Relaxed structures from a DFT study of the reaction BH3(g) + Cl* → BH2* + HCl(g) (exchange with a surface group; the two bonds swap partners) at a surface Sn atom next to Ge on Cl-covered Ge(001)-2×1

They can include metastable forms and reference structures, such as a clean host or a free molecule. Learned potentials proposed many of the starting structures, and made any amorphous part.

A slab (Cl16Ge111H32Sn), relaxed in r2SCAN+rVV10 with the first 64 atoms held:
160
Lattice="16.001 0 0 0 16.001 0 0 0 25" pbc="T T F"
H 2 0.829 6
H 6 0.829 6
H 10.001 0.829 6
H 14.001 0.829 6
H 2 3.171 6
H 6 3.171 6
H 10.001 3.171 6
H 14.001 3.171 6
H 2 4.829 6
H 6 4.829 6
H 10.001 4.829 6
H 14.001 4.829 6
H 2 7.171 6
H 6 7.171 6
H 10.001 7.171 6
H 14.001 7.171 6
H 2 8.83 6
H 6 8.83 6
H 10.001 8.83 6
H 14.001 8.83 6
H 2 11.172 6
H 6 11.172 6
H 10.001 11.172 6
H 14.001 11.172 6
H 2 12.83 6
H 6 12.83 6
H 10.001 12.83 6
H 14.001 12.83 6
H 2 15.172 6
H 6 15.172 6
H 10.001 15.172 6
H 14.001 15.172 6
Ge 2 2 7
Ge 6 2 7
Ge 10.001 2 7
Ge 14.001 2 7
Ge 2 6 7
Ge 6 6 7
Ge 10.001 6 7
Ge 14.001 6 7
Ge 2 10.001 7
Ge 6 10.001 7
Ge 10.001 10.001 7
Ge 14.001 10.001 7
Ge 2 14.001 7
Ge 6 14.001 7
Ge 10.001 14.001 7
Ge 14.001 14.001 7
Ge 0 2 8.414
Ge 4 2 8.414
Ge 8.001 2 8.414
Ge 12.001 2 8.414
Ge 0 6 8.414
Ge 4 6 8.414
Ge 8.001 6 8.414
Ge 12.001 6 8.414
Ge 0 10.001 8.414
Ge 4 10.001 8.414
Ge 8.001 10.001 8.414
Ge 12.001 10.001 8.414
Ge 0 14.001 8.414
Ge 4 14.001 8.414
Ge 8.001 14.001 8.414
Ge 12.001 14.001 8.414
Ge 4.027 0 9.821
Ge 7.973 0 9.822
Ge 12.031 0 9.82
Ge 15.975 0 9.822
Ge 4.024 3.998 9.82
Ge 7.979 4.001 9.824
Ge 12.026 4.001 9.825
Ge 15.974 3.999 9.82
Ge 4.028 8 9.825
Ge 7.972 8.001 9.824
Ge 12.023 8 9.828
Ge 15.971 8.001 9.822
Ge 4.024 12.002 9.82
Ge 7.978 12 9.825
Ge 12.026 11.999 9.825
Ge 15.974 12.002 9.82
Ge 2.001 0 11.16
Ge 10.004 0 11.153
Ge 1.998 4 11.159
Ge 10.003 4.01 11.173
Ge 1.998 8.001 11.16
Ge 9.994 8.001 11.17
Ge 1.998 12.002 11.159
Ge 10.003 11.991 11.173
Ge 5.998 0 11.306
Ge 14.003 0 11.307
Ge 5.998 3.993 11.299
Ge 14.004 3.999 11.306
Ge 6.002 8.001 11.313
Ge 14 8 11.312
Ge 5.998 12.008 11.299
Ge 14.004 12.002 11.306
Ge 2.001 2 12.536
Ge 10.005 1.998 12.533
Ge 1.994 6 12.535
Ge 1.995 10.001 12.535
Ge 2.001 14.001 12.536
Ge 10.005 14.004 12.532
Ge 9.992 6.011 12.562
Ge 9.992 9.99 12.562
Ge 5.998 1.998 12.762
Ge 14.004 1.999 12.763
Ge 5.992 5.986 12.754
Ge 14.004 5.995 12.763
Ge 5.992 10.015 12.754
Ge 14.005 10.006 12.763
Ge 5.998 14.004 12.763
Ge 14.004 14.002 12.763
Ge 0.091 2 14.078
Ge 3.911 2 14.08
Ge 8.09 1.976 14.07
Ge 11.916 1.997 14.076
Ge 8.06 5.937 14.086
Ge 0.089 6 14.085
Ge 3.909 5.994 14.069
Ge 11.923 6.003 14.085
Ge 0.089 9.999 14.085
Ge 3.909 10.007 14.07
Ge 11.923 9.998 14.084
Ge 8.06 10.064 14.085
Ge 0.091 14 14.078
Ge 3.911 14.001 14.08
Ge 8.09 14.026 14.07
Ge 11.916 14.004 14.076
Ge 0.74 -0.001 15.334
Ge 3.261 0 15.335
Ge 8.747 0 15.335
Ge 11.267 0 15.336
Ge 0.739 3.998 15.337
Ge 3.26 4 15.335
Ge 8.742 3.956 15.323
Ge 11.263 3.997 15.33
Ge 0.758 7.999 15.339
Ge 3.276 8.001 15.317
Ge 0.738 12.001 15.337
Ge 3.26 12.001 15.336
Ge 8.742 12.045 15.322
Ge 11.263 12.005 15.33
Ge 11.402 8.001 15.401
Sn 8.716 8 15.556
Cl 8.007 3.997 17.345
Cl 4.038 8.001 17.327
Cl 12.384 8.001 17.315
Cl 8.006 12.004 17.344
Cl 0.001 0 17.353
Cl 3.999 0.001 17.355
Cl 8 0.001 17.351
Cl 12.006 0 17.355
Cl 4.003 4.007 17.353
Cl 11.981 4.002 17.357
Cl 15.999 3.997 17.355
Cl 0.101 8 17.385
Cl 4.001 11.997 17.354
Cl 11.982 11.998 17.357
Cl 15.998 12.004 17.355
Cl 7.928 8.001 17.744

A slab (BCl16Ge111H35Sn), relaxed in r2SCAN+rVV10 with the first 64 atoms held:
164
Lattice="16.001 0 0 0 16.001 0 0 0 25" pbc="T T F"
H 2 0.829 6
H 6 0.829 6
H 10.001 0.829 6
H 14.001 0.829 6
H 2 3.171 6
H 6 3.171 6
H 10.001 3.171 6
H 14.001 3.171 6
H 2 4.829 6
H 6 4.829 6
H 10.001 4.829 6
H 14.001 4.829 6
H 2 7.171 6
H 6 7.171 6
H 10.001 7.171 6
H 14.001 7.171 6
H 2 8.83 6
H 6 8.83 6
H 10.001 8.83 6
H 14.001 8.83 6
H 2 11.172 6
H 6 11.172 6
H 10.001 11.172 6
H 14.001 11.172 6
H 2 12.83 6
H 6 12.83 6
H 10.001 12.83 6
H 14.001 12.83 6
H 2 15.172 6
H 6 15.172 6
H 10.001 15.172 6
H 14.001 15.172 6
Ge 2 2 7
Ge 6 2 7
Ge 10.001 2 7
Ge 14.001 2 7
Ge 2 6 7
Ge 6 6 7
Ge 10.001 6 7
Ge 14.001 6 7
Ge 2 10.001 7
Ge 6 10.001 7
Ge 10.001 10.001 7
Ge 14.001 10.001 7
Ge 2 14.001 7
Ge 6 14.001 7
Ge 10.001 14.001 7
Ge 14.001 14.001 7
Ge 0 2 8.414
Ge 4 2 8.414
Ge 8.001 2 8.414
Ge 12.001 2 8.414
Ge 0 6 8.414
Ge 4 6 8.414
Ge 8.001 6 8.414
Ge 12.001 6 8.414
Ge 0 10.001 8.414
Ge 4 10.001 8.414
Ge 8.001 10.001 8.414
Ge 12.001 10.001 8.414
Ge 0 14.001 8.414
Ge 4 14.001 8.414
Ge 8.001 14.001 8.414
Ge 12.001 14.001 8.414
Ge 4.025 -0.001 9.82
Ge 7.974 0 9.822
Ge 12.035 -0.001 9.818
Ge 15.975 0.001 9.824
Ge 4.025 4 9.823
Ge 7.978 4.001 9.824
Ge 12.028 4.002 9.826
Ge 15.974 3.999 9.822
Ge 4.026 8 9.827
Ge 7.972 7.999 9.824
Ge 12.022 7.999 9.83
Ge 15.97 7.999 9.824
Ge 4.023 12.002 9.82
Ge 7.977 12.002 9.821
Ge 12.028 11.999 9.824
Ge 15.977 12.003 9.818
Ge 10.009 15.996 11.149
Ge 2.001 0.002 11.162
Ge 1.998 4.001 11.162
Ge 10.002 4.005 11.171
Ge 1.996 8 11.163
Ge 9.991 7.992 11.173
Ge 1.998 12.001 11.161
Ge 10.001 11.99 11.166
Ge 5.996 0 11.303
Ge 14.003 0.004 11.31
Ge 6.001 3.996 11.303
Ge 14.005 4 11.31
Ge 6.003 8.001 11.314
Ge 13.999 7.998 11.315
Ge 5.998 12.01 11.296
Ge 14.009 12.007 11.301
Ge 2.002 2.002 12.54
Ge 10.013 1.99 12.525
Ge 1.99 6 12.541
Ge 1.991 10.002 12.539
Ge 2.002 14.002 12.537
Ge 10.006 13.999 12.529
Ge 9.985 6 12.568
Ge 9.984 9.99 12.551
Ge 5.997 1.996 12.76
Ge 13.999 2.003 12.77
Ge 5.996 5.99 12.763
Ge 13.999 5.993 12.774
Ge 5.994 10.017 12.751
Ge 14.014 10.011 12.755
Ge 5.998 14.004 12.761
Ge 14.006 14.003 12.763
Ge 8.096 1.971 14.047
Ge 0.09 2.001 14.08
Ge 3.913 2.002 14.085
Ge 11.909 2.01 14.088
Ge 8.062 5.928 14.109
Ge 0.085 6.004 14.098
Ge 3.91 5.992 14.071
Ge 11.91 5.993 14.092
Ge 0.088 9.999 14.097
Ge 3.912 10.012 14.064
Ge 11.925 10.019 14.051
Ge 8.059 10.061 14.087
Ge 0.092 14.002 14.08
Ge 3.912 14.003 14.081
Ge 8.091 14.026 14.065
Ge 11.917 14.009 14.074
Ge 0.74 0.001 15.336
Ge 3.261 0.001 15.337
Ge 8.744 0.001 15.328
Ge 11.263 0.003 15.334
Ge 8.716 3.93 15.339
Ge 0.737 3.997 15.341
Ge 3.257 4.002 15.342
Ge 3.285 8.005 15.307
Ge 0.741 12.004 15.341
Ge 3.262 12.002 15.336
Ge 8.746 12.045 15.314
Ge 11.266 12.008 15.321
Ge 11.244 3.998 15.368
Ge 0.77 8.001 15.351
Ge 11.475 8.027 15.383
Sn 8.782 7.999 15.546
Cl 12.696 8.047 17.146
Cl 7.818 3.809 17.286
H 9.695 6.295 17.338
Cl 4.047 8.011 17.32
Cl 8.016 11.981 17.34
Cl 11.982 11.972 17.348
Cl 7.994 15.968 17.342
Cl -0.001 -0.001 17.354
Cl 3.998 0 17.357
Cl 3.971 4.016 17.369
Cl 12.007 3.969 17.375
Cl 15.999 3.991 17.36
Cl 0.213 8 17.426
Cl 0.003 12.009 17.36
Cl 4.008 11.995 17.353
Cl 11.996 15.984 17.355
Cl 7.748 8.032 17.707
B 9.413 6.842 18.39
H 10.151 7.71 18.741
H 8.877 6.143 19.191

A slab (BCl16Ge111H35Sn), relaxed in r2SCAN+rVV10 with the first 64 atoms held:
164
Lattice="16.001 0 0 0 16.001 0 0 0 25" pbc="T T F"
H 2 0.829 6
H 6 0.829 6
H 10.001 0.829 6
H 14.001 0.829 6
H 2 3.171 6
H 6 3.171 6
H 10.001 3.171 6
H 14.001 3.171 6
H 2 4.829 6
H 6 4.829 6
H 10.001 4.829 6
H 14.001 4.829 6
H 2 7.171 6
H 6 7.171 6
H 10.001 7.171 6
H 14.001 7.171 6
H 2 8.83 6
H 6 8.83 6
H 10.001 8.83 6
H 14.001 8.83 6
H 2 11.172 6
H 6 11.172 6
H 10.001 11.172 6
H 14.001 11.172 6
H 2 12.83 6
H 6 12.83 6
H 10.001 12.83 6
H 14.001 12.83 6
H 2 15.172 6
H 6 15.172 6
H 10.001 15.172 6
H 14.001 15.172 6
Ge 2 2 7
Ge 6 2 7
Ge 10.001 2 7
Ge 14.001 2 7
Ge 2 6 7
Ge 6 6 7
Ge 10.001 6 7
Ge 14.001 6 7
Ge 2 10.001 7
Ge 6 10.001 7
Ge 10.001 10.001 7
Ge 14.001 10.001 7
Ge 2 14.001 7
Ge 6 14.001 7
Ge 10.001 14.001 7
Ge 14.001 14.001 7
Ge 0 2 8.414
Ge 4 2 8.414
Ge 8.001 2 8.414
Ge 12.001 2 8.414
Ge 0 6 8.414
Ge 4 6 8.414
Ge 8.001 6 8.414
Ge 12.001 6 8.414
Ge 0 10.001 8.414
Ge 4 10.001 8.414
Ge 8.001 10.001 8.414
Ge 12.001 10.001 8.414
Ge 0 14.001 8.414
Ge 4 14.001 8.414
Ge 8.001 14.001 8.414
Ge 12.001 14.001 8.414
Ge 4.025 0 9.819
Ge 7.974 0 9.821
Ge 12.035 0.001 9.817
Ge 15.975 0 9.824
Ge 4.023 3.999 9.819
Ge 7.977 3.999 9.82
Ge 12.029 4.001 9.824
Ge 15.975 3.998 9.819
Ge 4.028 8.001 9.827
Ge 7.972 8.002 9.824
Ge 12.021 8.002 9.831
Ge 15.969 8.002 9.824
Ge 4.026 12 9.822
Ge 7.98 12 9.825
Ge 12.027 11.997 9.828
Ge 15.974 12.002 9.821
Ge 10.009 0.002 11.147
Ge 1.997 3.999 11.159
Ge 10.002 4.008 11.162
Ge 1.996 8.001 11.159
Ge 9.991 8.01 11.176
Ge 1.998 12.002 11.159
Ge 10.002 11.988 11.176
Ge 2.001 15.999 11.161
Ge 5.996 -0.001 11.302
Ge 5.998 3.991 11.295
Ge 14.008 3.998 11.305
Ge 6.004 8.005 11.315
Ge 13.998 8.003 11.316
Ge 6.002 12.004 11.302
Ge 14.006 12.002 11.309
Ge 14.002 15.999 11.311
Ge 2.001 1.999 12.536
Ge 10.008 1.999 12.526
Ge 1.989 6 12.535
Ge 9.987 6.007 12.546
Ge 1.99 10.001 12.535
Ge 2.004 14 12.538
Ge 10.013 14.008 12.523
Ge 9.984 9.995 12.58
Ge 5.993 5.985 12.746
Ge 5.996 1.996 12.757
Ge 14.003 2 12.764
Ge 14.01 5.994 12.763
Ge 6.007 10.014 12.765
Ge 14.006 10.008 12.773
Ge 5.998 14.004 12.758
Ge 14 13.999 12.769
Ge 8.097 14.024 14.046
Ge 0.09 1.998 14.078
Ge 3.912 1.999 14.08
Ge 8.09 1.966 14.056
Ge 11.914 2.001 14.077
Ge 8.061 5.925 14.076
Ge 0.091 6.006 14.097
Ge 3.911 5.987 14.057
Ge 11.916 5.998 14.058
Ge 0.093 9.995 14.098
Ge 3.913 10.014 14.057
Ge 8.064 10.048 14.129
Ge 11.921 10.019 14.093
Ge 0.091 14.001 14.079
Ge 3.915 14 14.083
Ge 11.91 13.999 14.084
Ge 0.741 -0.001 15.336
Ge 3.262 -0.001 15.336
Ge 11.263 0.003 15.332
Ge 8.737 3.943 15.31
Ge 0.739 3.996 15.336
Ge 3.259 4 15.332
Ge 11.257 4.003 15.327
Ge 3.304 8.001 15.297
Ge 0.741 12.003 15.338
Ge 3.26 11.998 15.336
Ge 8.719 12.062 15.334
Ge 8.744 15.995 15.325
Ge 0.783 8 15.356
Ge 11.445 7.998 15.378
Ge 11.248 12.012 15.363
Sn 8.763 7.956 15.573
H 7.658 8.131 17.122
Cl 12.571 7.897 17.202
Cl 7.992 0.033 17.338
Cl 7.962 4 17.32
Cl 4.153 7.997 17.281
Cl 7.842 12.197 17.291
Cl 0.002 0 17.355
Cl 3.999 0 17.356
Cl 11.996 0.013 17.353
Cl 0 3.991 17.356
Cl 3.994 4.008 17.353
Cl 11.958 4.016 17.36
Cl 0.195 8.002 17.423
Cl 0.005 12.008 17.358
Cl 3.981 11.979 17.361
Cl 12.005 12.031 17.373
H 9.279 6.883 17.67
B 8.574 7.808 18.033
Cl 9.499 9.314 18.471
H 7.714 7.42 18.773

A slab (BCl16Ge111H35Sn), relaxed in r2SCAN+rVV10 with the first 64 atoms held:
164
Lattice="16.001 0 0 0 16.001 0 0 0 25" pbc="T T F"
H 2 0.829 6
H 6 0.829 6
H 10.001 0.829 6
H 14.001 0.829 6
H 2 3.171 6
H 6 3.171 6
H 10.001 3.171 6
H 14.001 3.171 6
H 2 4.829 6
H 6 4.829 6
H 10.001 4.829 6
H 14.001 4.829 6
H 2 7.171 6
H 6 7.171 6
H 10.001 7.171 6
H 14.001 7.171 6
H 2 8.83 6
H 6 8.83 6
H 10.001 8.83 6
H 14.001 8.83 6
H 2 11.172 6
H 6 11.172 6
H 10.001 11.172 6
H 14.001 11.172 6
H 2 12.83 6
H 6 12.83 6
H 10.001 12.83 6
H 14.001 12.83 6
H 2 15.172 6
H 6 15.172 6
H 10.001 15.172 6
H 14.001 15.172 6
Ge 2 2 7
Ge 6 2 7
Ge 10.001 2 7
Ge 14.001 2 7
Ge 2 6 7
Ge 6 6 7
Ge 10.001 6 7
Ge 14.001 6 7
Ge 2 10.001 7
Ge 6 10.001 7
Ge 10.001 10.001 7
Ge 14.001 10.001 7
Ge 2 14.001 7
Ge 6 14.001 7
Ge 10.001 14.001 7
Ge 14.001 14.001 7
Ge 0 2 8.414
Ge 4 2 8.414
Ge 8.001 2 8.414
Ge 12.001 2 8.414
Ge 0 6 8.414
Ge 4 6 8.414
Ge 8.001 6 8.414
Ge 12.001 6 8.414
Ge 0 10.001 8.414
Ge 4 10.001 8.414
Ge 8.001 10.001 8.414
Ge 12.001 10.001 8.414
Ge 0 14.001 8.414
Ge 4 14.001 8.414
Ge 8.001 14.001 8.414
Ge 12.001 14.001 8.414
Ge 4.027 0 9.823
Ge 7.972 0 9.824
Ge 12.03 0 9.82
Ge 15.976 0 9.822
Ge 4.028 3.998 9.821
Ge 7.972 4.003 9.829
Ge 12.022 3.998 9.818
Ge 15.982 3.998 9.816
Ge 4.029 8 9.828
Ge 7.97 8.001 9.828
Ge 12.021 8 9.827
Ge 15.977 8.001 9.822
Ge 4.028 12.002 9.821
Ge 7.972 11.999 9.829
Ge 12.022 12.002 9.819
Ge 15.982 12.004 9.817
Ge 2.001 0 11.162
Ge 10.003 0.001 11.156
Ge 2.005 4 11.16
Ge 10.001 4.007 11.169
Ge 2.002 8.001 11.167
Ge 9.992 8.001 11.174
Ge 2.005 12 11.162
Ge 10 11.994 11.17
Ge 5.998 0 11.313
Ge 14.003 0 11.305
Ge 5.994 4.002 11.314
Ge 14.003 3.982 11.281
Ge 6.001 8.001 11.325
Ge 14.001 8 11.299
Ge 5.993 11.998 11.315
Ge 14.004 12.019 11.281
Ge 2.002 2.001 12.537
Ge 10.003 1.999 12.535
Ge 2.008 5.997 12.541
Ge 2.009 10.003 12.543
Ge 2.002 14 12.537
Ge 10.003 14.004 12.534
Ge 9.993 6.004 12.56
Ge 9.991 9.996 12.562
Ge 14.006 5.973 12.72
Ge 14.006 10.028 12.719
Ge 5.996 2 12.771
Ge 14.005 1.998 12.757
Ge 5.977 5.997 12.782
Ge 5.976 10.004 12.785
Ge 5.996 14.001 12.772
Ge 14.005 14.003 12.757
Ge 0.07 5.978 14.044
Ge 0.069 10.022 14.044
Ge 0.089 2.001 14.077
Ge 3.906 2.003 14.087
Ge 8.092 1.978 14.077
Ge 11.919 1.996 14.073
Ge 8.061 5.92 14.095
Ge 3.897 6.009 14.12
Ge 11.949 5.981 14.055
Ge 3.897 9.993 14.125
Ge 11.949 10.02 14.054
Ge 8.059 10.08 14.099
Ge 0.088 14.001 14.076
Ge 3.906 13.999 14.087
Ge 8.092 14.024 14.077
Ge 11.919 14.005 14.072
Ge 0.735 0 15.332
Ge 3.256 0.001 15.338
Ge 8.752 0 15.338
Ge 11.271 0 15.334
Ge 0.728 4.001 15.335
Ge 8.757 3.951 15.339
Ge 11.278 3.996 15.329
Ge 0.651 8 15.267
Ge 11.476 8.001 15.331
Ge 0.725 11.999 15.334
Ge 11.278 12.005 15.328
Ge 8.758 12.052 15.34
Ge 3.25 3.998 15.352
Ge 3.151 8 15.351
Ge 3.247 12.006 15.354
Sn 8.822 7.998 15.47
H 6.303 7.011 16.813
H 6.298 9.066 16.917
Cl 15.971 4.01 17.347
Cl 12.325 8.001 17.307
Cl 15.901 7.999 17.279
Cl 15.968 11.99 17.345
Cl 3.991 0 17.358
Cl 8.008 0.002 17.356
Cl 12.011 0 17.353
Cl 15.993 -0.001 17.351
Cl 3.988 3.992 17.37
Cl 8.03 4.003 17.362
Cl 12.006 4.01 17.352
Cl 3.981 12.013 17.373
Cl 8.037 12.01 17.365
Cl 12.006 11.993 17.351
Cl 3.482 7.993 17.467
B 6.405 8.009 17.488
Cl 8.531 7.993 17.836
H 6.058 7.948 18.624

A slab (BCl15Ge111H34Sn), relaxed in r2SCAN+rVV10 with the first 64 atoms held:
162
Lattice="16.001 0 0 0 16.001 0 0 0 25" pbc="T T F"
H 2 0.829 6
H 6 0.829 6
H 10.001 0.829 6
H 14.001 0.829 6
H 2 3.171 6
H 6 3.171 6
H 10.001 3.171 6
H 14.001 3.171 6
H 2 4.829 6
H 6 4.829 6
H 10.001 4.829 6
H 14.001 4.829 6
H 2 7.171 6
H 6 7.171 6
H 10.001 7.171 6
H 14.001 7.171 6
H 2 8.83 6
H 6 8.83 6
H 10.001 8.83 6
H 14.001 8.83 6
H 2 11.172 6
H 6 11.172 6
H 10.001 11.172 6
H 14.001 11.172 6
H 2 12.83 6
H 6 12.83 6
H 10.001 12.83 6
H 14.001 12.83 6
H 2 15.172 6
H 6 15.172 6
H 10.001 15.172 6
H 14.001 15.172 6
Ge 2 2 7
Ge 6 2 7
Ge 10.001 2 7
Ge 14.001 2 7
Ge 2 6 7
Ge 6 6 7
Ge 10.001 6 7
Ge 14.001 6 7
Ge 2 10.001 7
Ge 6 10.001 7
Ge 10.001 10.001 7
Ge 14.001 10.001 7
Ge 2 14.001 7
Ge 6 14.001 7
Ge 10.001 14.001 7
Ge 14.001 14.001 7
Ge 0 2 8.414
Ge 4 2 8.414
Ge 8.001 2 8.414
Ge 12.001 2 8.414
Ge 0 6 8.414
Ge 4 6 8.414
Ge 8.001 6 8.414
Ge 12.001 6 8.414
Ge 0 10.001 8.414
Ge 4 10.001 8.414
Ge 8.001 10.001 8.414
Ge 12.001 10.001 8.414
Ge 0 14.001 8.414
Ge 4 14.001 8.414
Ge 8.001 14.001 8.414
Ge 12.001 14.001 8.414
Ge 4.028 0 9.822
Ge 7.975 0 9.822
Ge 12.034 0 9.823
Ge 15.975 0 9.823
Ge 4.017 3.997 9.816
Ge 7.988 4 9.822
Ge 12.028 4.008 9.84
Ge 15.971 3.998 9.819
Ge 4.02 8 9.82
Ge 7.97 8.001 9.814
Ge 12.036 8 9.829
Ge 15.97 8.001 9.821
Ge 4.017 12.004 9.816
Ge 7.989 12.002 9.822
Ge 12.029 11.993 9.84
Ge 15.971 12.003 9.819
Ge 9.993 8.001 11.15
Ge 2.001 0 11.16
Ge 10.005 0 11.155
Ge 1.991 4 11.159
Ge 9.999 4.018 11.196
Ge 1.992 8 11.161
Ge 1.991 12.001 11.159
Ge 10 11.984 11.196
Ge 6.002 0 11.306
Ge 14.006 0 11.315
Ge 6.001 3.974 11.271
Ge 14.014 4.008 11.32
Ge 5.999 8.001 11.291
Ge 14.011 8 11.323
Ge 6.001 12.028 11.271
Ge 14.014 11.993 11.32
Ge 2.001 2 12.536
Ge 10.005 1.995 12.542
Ge 1.976 6 12.537
Ge 1.977 10.001 12.537
Ge 2.001 14 12.536
Ge 10.005 14.006 12.542
Ge 9.997 6.048 12.576
Ge 9.999 9.954 12.575
Ge 5.996 5.966 12.695
Ge 5.998 10.036 12.695
Ge 6.005 1.997 12.76
Ge 14.005 2.002 12.77
Ge 14.016 6.004 12.788
Ge 14.017 9.997 12.787
Ge 6.004 14.005 12.76
Ge 14.005 13.999 12.771
Ge 3.932 5.968 14.007
Ge 3.932 10.033 14.008
Ge 0.095 2.002 14.084
Ge 3.917 1.999 14.073
Ge 8.091 1.981 14.08
Ge 11.916 2.003 14.087
Ge 0.104 6.024 14.14
Ge 8.022 5.961 14.064
Ge 11.925 6.045 14.084
Ge 0.105 9.976 14.14
Ge 8.024 10.038 14.064
Ge 11.926 9.958 14.084
Ge 0.095 13.998 14.084
Ge 3.917 14.001 14.074
Ge 8.09 14.02 14.08
Ge 11.916 13.998 14.087
Ge 3.405 8.001 15.225
Ge 0.747 -0.001 15.336
Ge 3.268 0 15.33
Ge 8.748 0 15.342
Ge 11.269 0.001 15.342
Ge 0.755 3.997 15.346
Ge 3.276 4.006 15.322
Ge 8.744 3.984 15.302
Ge 11.268 4.025 15.31
Ge 0.755 12.002 15.346
Ge 3.277 11.996 15.322
Ge 8.744 12.016 15.301
Ge 11.269 11.977 15.311
Ge 0.895 8 15.4
Ge 11.704 8.002 15.533
Sn 8.465 7.999 15.63
Cl 13.591 8 16.64
B 10.193 8.003 17.017
Cl 4.437 8 17.136
Cl 4.013 0.001 17.348
Cl 4.038 4.039 17.334
Cl 11.987 4.04 17.34
Cl 7.997 4.075 17.326
Cl 7.997 11.925 17.324
Cl 4.037 11.963 17.334
Cl 11.988 11.963 17.341
Cl 0.015 0 17.358
Cl 8.006 0 17.361
Cl 12.004 0.001 17.363
Cl 0.037 3.984 17.373
Cl 0.037 12.015 17.373
Cl 0.654 8 17.541
H 10.293 6.956 17.589
H 10.289 9.052 17.585
